DFT results

compound, symmetry, system, functional, result
VGeO4, No. 109, -, SCAN, net magnetic moment μ 0.17 μB/atom
TiAu2Zn2, Cmcm, "(001) surface, 6.5 Å film", BEEF-vdW, surface energy γ 1.14 J m-2